OH-terminated a-SiO₂ with 5.5 HF/nm² adsorbed (rearranged structure), removal of one surface atom as H2O(g), periodic surface cell, 1.45 nm² in area
functional: RPBE//r2SCAN+rVV10
remark: not checked against measurements; a rebuilt layer, which a real surface needn't reach; an upper bound; one patch of a glass that a learned potential made
minimum removal energy over the sites sampled, any ligands coming from the surface: 0.17 eV

(0001)-oriented GaN with NH₂ (θ = 0.75) and NH₃ (θ = 0.25) preadsorbed on separate top Ga atoms, plus HF adsorbed at an areal density of 1.0 × 10¹⁴ cm⁻², removal of one surface atom as NH3(g), periodic surface cell, 1.05 nm² in area
functional: r2SCAN+rVV10
remark: not checked against measurements; an upper bound; the polar slab has an unscreened field
minimum removal energy over the sites sampled, any ligands coming from the surface: 0.35 eV

initially bare AlN(10-10), after adsorbing 8.6 Cl per nm², removal of one surface atom as AlCl3(g), 0.93 nm² cell
functional: RPBE//r2SCAN+rVV10
remark: not checked against measurements; a rebuilt layer, which a real surface needn't reach; an upper bound
minimum removal energy over the sites sampled, any ligands coming from the surface: 1.15 eV

surface obtained by adsorbing 3.1 HF per nm² on the bare (001) face of anatase TiO₂, removal of one surface atom as TiF4(g), periodic surface cell, 1.28 nm² in area
functional: HSE06//r2SCAN+rVV10
remark: not checked against measurements; a rebuilt layer, which a real surface needn't reach; an upper bound; the starting surface has a lower form
minimum removal energy over the sites sampled, any ligands coming from the surface: 5.63 eV